[GGA-PBEsol] Ca3SbN in Pm-3m, +2% uniaxial strain along [110] (remark: without LO-TO splitting): highest Γ-point phonon frequency = 329 cm^-1
[GGA-PBEsol] rhombohedral LaAl2GaO6 in #146, using the InAl2GaO6 cell parameters: lowest optical-branch frequency at the BZ center (negative for an imaginary mode) = 143.4 cm^-1